1. gaseous Zr(NMe2)2(SMe), name: bis(dimethylamido)(methanethiolato)zirconium: ωB97M-V//ωB97X-D3(BJ) (remark: not checked against measurements; a ground state's spin is unsure) adiabatic EA 0.25 eV
2. gaseous Mn(iPr-amd)2, name: bis(N,N'-diisopropylacetamidinato)manganese: B2GP-PLYP-D3(BJ)//ωB97X-D3(BJ) (remark: not checked against measurements; the ion is at best metastable) adiabatic EA -0.62 eV, anion VDE 0.53 eV
3. gaseous SbCl(NEtMe), name: chloro(ethylmethylamido)antimony: ωB97M-V//ωB97X-D3(BJ) (remark: not checked against measurements) adiabatic EA 1.57 eV
4. gaseous TiPh(OMe)2, name: dimethoxo(phenyl)titanium: ωB97M-V//ωB97X-D3(BJ) (remark: not checked against measurements) adiabatic EA 0.55 eV